Within transition-state theory on optB88-vdW//r2SCAN+rVV10, the reaction MoO2Cl2 → MoO2Cl* + Cl* at a full inhibitor layer of pyridine (bound by pyridine → C5H4N* + ½ H2; 4.5 per nm²), less one molecule per cell, on pristine (100) surface of TiN (1.78 nm² cell, gas at 10 Pa) (remark: not checked against measurements; from a constrained structure, not a true saddle; with estimated vibrations) is found to have a log10 of the reverse rate constant in s⁻¹ (400 °C) of 10.0.
Within transition-state theory on r2SCAN+rVV10, the reaction MoF6 → MoF5* + F* on a-Al₂O₃ surface covered with fluorine at 7.2 atoms/nm² (1.11 nm² cell, gas at 10 Pa) (remark: this method missed its lab check on sticking probabilities; a lower, reacted state exists; one patch of a glass that a learned potential made; the slab has a lower form) is found to have a log10 of the reverse rate constant in s⁻¹ (250 °C) of 11.9.
Within transition-state theory on ωB97M-V//r2SCAN+rVV10, the reaction [C4H9S]* + HfI4 → I* + [C4H9S]HfI3 at a full inhibitor layer of butanethiol (bound by BuSH + OH* → C4H9S* + H2O; 3.3 per nm²) on a-HfO₂ slab with 6.7 surface OH per nm² (1.19 nm² cell, gas at 10 Pa) (remark: not checked against measurements; from a constrained structure, not a true saddle; in the adsorbed product the ligand only bridges to the surface; one patch of a glass that a learned potential made; with estimated vibrations) is found to have a log10 of the reverse rate constant in s⁻¹ (250 °C) of 8.9.
Within transition-state theory on r2SCAN+rVV10, the reaction [C2H5O]* + MoCl5 → Cl* + [C2H5O]MoCl4 at a full inhibitor layer of ethanol (bound by EtOH + OH* → C2H5O* + H2O; 4.7 per nm²), less one molecule per cell, on a-Ta₂O₅ slab with 4.7 surface OH per nm² (1.27 nm² cell, gas at 10 Pa) (remark: not checked against measurements; from a constrained structure, not a true saddle; in the adsorbed product the ligand only bridges to the surface; one patch of a glass that a learned potential made; the slab has a lower form; the top may be a constrained point on the way into the layer; with estimated vibrations) is found to have a log10 of the reverse rate constant in s⁻¹ (400 °C) of 5.3.
The reaction [O]* + MoCl5 → Cl* + [O]MoCl4 at a full inhibitor layer of butanoic acid (bound by nPrCOOH → C4H7O* + O* + ½ H2; 3.9 per nm²) on bare molybdenum(110) (1.54 nm² cell, gas at 10 Pa) was studied in transition-state theory on rev-vdW-DF2//r2SCAN+rVV10 (remark: not checked against measurements; with estimated vibrations), where its log10 of the reverse rate constant in s⁻¹ (400 °C) equals 4.6, its Arrhenius activation energy of desorption of the gaseous product (400 °C) equals 1.05 eV, its log10 of the rate constant of desorption of the gaseous product in s⁻¹ (400 °C) equals 9.9 and its log10 of the reaction probability per collision (400 °C) equals -5.5.
Within transition-state theory on r2SCAN+rVV10, the reaction HfCp(NMe2)3 → C11H22HfN3* + H* (by C-H scission; HfCp(NMe2)3 = (cyclopentadienyl)tris(dimethylamido)hafnium) at a full inhibitor layer of iodoethane (bound by EtI → C2H4* + I* + ½ H2; 2.7 per nm²) on bare tungsten(110) (1.48 nm² cell, gas at 10 Pa) (remark: not checked against measurements; a product has no bond to the surface, and might desorb; an unconfirmed saddle; the inhibitors move aside, over an unknown barrier; with estimated vibrations) is found to have a log10 of the reverse rate constant in s⁻¹ (250 °C) of 8.6.
Within transition-state theory on r2SCAN+rVV10, the reaction Hf(NMe2)4 → C8H23HfN4* + H* (by C-H scission; Hf(NMe2)4 = tetrakis(dimethylamido)hafnium) at a full inhibitor layer of iodoethane (bound by EtI → C2H4* + I* + ½ H2; 2.5 per nm²), less one molecule per cell, on bare Ru(0001) (1.57 nm² cell, gas at 10 Pa) (remark: not checked against measurements; no path to this product was searched; the inhibitors move aside, over an unknown barrier; with estimated vibrations) is found to have a log10 of the reverse rate constant in s⁻¹ (250 °C) of 4.9.
The reaction Ru(tmm)(CO)3 → C7H5O3Ru* + H* (by C-H scission; Ru(tmm)(CO)3 = tricarbonyl(trimethylenemethane)ruthenium) on bare iridium(111) (1.02 nm² cell, gas at 10 Pa) was studied in transition-state theory on optB88-vdW//r2SCAN+rVV10 (remark: r2SCAN+rVV10 missed its lab check on sticking probabilities; with estimated vibrations), where its log10 of the reverse rate constant in s⁻¹ (250 °C) equals 9.4 and its log10 of the reaction probability per collision (250 °C) equals 0.0.
Within transition-state theory on r2SCAN+rVV10, the reaction Hf(OiPr)4 → Hf(OiPr)3* + OiPr* (Hf(OiPr)4 = tetraisopropoxohafnium) at a full inhibitor layer of acetylacetone (enol) (bound by Hacac → C5H7O2* + ½ H2; 2.7 per nm²) on bare Cu(111) (1.48 nm² cell, gas at 10 Pa) (remark: not checked against measurements; a product has no bond to the surface, and might desorb; an unconfirmed saddle; includes a rearrangement of the surface; the inhibitors move aside, over an unknown barrier; with estimated vibrations) is found to have a log10 of the reverse rate constant in s⁻¹ (250 °C) of 0.3.
The reaction O-H* + Hf(OiPr)4 → O-Hf(OiPr)3* + iPrOH (Hf(OiPr)4 = tetraisopropoxohafnium) at a full inhibitor layer of bis(dimethylamino)dimethylsilane (bound by SiMe2(NMe2)2 + H* → SiC4H12N* + C2H7N; 2.1 per nm²), less one molecule per cell, on a-SiO₂ slab with 4.1 surface OH per nm² (1.45 nm² cell, gas at 10 Pa) was studied in transition-state theory on HSE06-D3(BJ)//r2SCAN+rVV10 (remark: not checked against measurements; an unconfirmed saddle; one patch of a glass that a learned potential made; the reference layer relaxed to a lower form; the slab has a lower form; with estimated vibrations), where its log10 of the reverse rate constant in s⁻¹ (250 °C) equals 5.5 and its log10 of the reaction probability per collision (250 °C) equals 0.0.
Within transition-state theory on r2SCAN+rVV10, the reaction [C2H3O2]* + Mo(PhEt)2 → [C2H3O2]Mo(PhEt)* + PhEt (Mo(PhEt)2 = bis(ethylbenzene)molybdenum) at a full inhibitor layer of acetic acid (bound by AcOH + NH2* → C2H3O2* + NH3; 4.3 per nm²) on amorphous Si3N4 with 4.3 NH2 and 4.3 NH per nm² (1.16 nm² cell, gas at 10 Pa) (remark: not checked against measurements; from a constrained structure, not a true saddle; its edge-sharing tetrahedra may be unusually reactive; one patch of a glass that a learned potential made; the slab has a lower form; the top may be a constrained point on the way into the layer; with estimated vibrations) is found to have a log10 of the reverse rate constant in s⁻¹ (250 °C) of 5.6 and a log10 of the reaction probability per collision (250 °C) of -22.9.
The reaction MoCp2H2 → MoH(C5H5)2* + H* (MoCp2H2 = bis(cyclopentadienyl)dihydridomolybdenum) on bare cobalt(0001) (0.84 nm² cell, gas at 10 Pa) was studied in transition-state theory on r2SCAN+rVV10 (remark: this method missed its lab check on sticking probabilities), where its log10 of the reverse rate constant in s⁻¹ (250 °C) equals 9.5 and its log10 of the reaction probability per collision (250 °C) equals 0.0.